Mg₄ZnSSe₄ in P1, -1% uniaxial deformation along [001] by HSE → theoretical bandgap energy 3.48 eV
Ti8V in I4/mmm by r²SCAN (remark: doubtful: it includes the strain energy of another functional's geometry) → E_f 0.14 eV/atom